crystal	case	theory	remark	result
(111)-oriented CoSi2 with a bare surface ending in the atomic planes Si, Co, Si	I atom (in HfI3; bonded to Hf, and to Si of the surface; one of 2 alike) of reacted HfI4 (split into HfI3 (on Co and Si) and I (on Co and Si)), areal coverage of 0.91 per square nanometer	RPBE ΔSCF on r²SCAN+rVV10 geometries	not checked against measurements; other products may be lower	core-level I 3d5/2 binding-energy shift (relative to I bonded to Hf in gaseous HfI4, after adding the adsorbate-free surface's work function) -1.87 eV
clean GaAs(110)	I atom (in H2ISi; bonded to Si) of reacted SiH2I2 (split into H2ISi (on As) and I (on Ga)), areal coverage of 0.74 per square nanometer	HSE06 ΔSCF on r²SCAN+rVV10 geometries	not checked against measurements; other products may be lower	core-level I 3d5/2 binding-energy shift (relative to I bonded to Si in gaseous SiH2I2) -1.20 eV
amorphous Si2N2O with surface densities of 1.7 NH2, 3.4 OH and 3.4 NH per nm²	I atom (bonded to Hf; accepting an H bond from N; one of 3 alike) of intact adsorbed HfI4, areal coverage of 0.85 per square nanometer	HSE06 ΔSCF on r²SCAN+rVV10 geometries	not checked against measurements; one small patch, and a learned potential made the glass; the surface is metastable, as it has a lower form; a bond of the surface opens	core-level I 3d5/2 binding-energy shift (relative to I bonded to Hf in gaseous HfI4) -2.55 eV
bare monoclinic HfO2(-111)	I atom (in I3Si; bonded to Si) of reacted SiI4 (split into I3Si (on Hf and O) and I (on Hf)), coverage 0.76 per nm²	r²SCAN ΔSCF on r²SCAN+rVV10 geometries	not checked against measurements; other products may be lower	core-level I 3d5/2 binding-energy shift (relative to I bonded to Si in gaseous SiI4) -0.59 eV; initial-state part of the I 3d5/2 shift (relative to I bonded to Si in gaseous SiI4) 0.23 eV; final-state (screening) part of the I 3d5/2 shift (relative to I bonded to Si in gaseous SiI4) -0.82 eV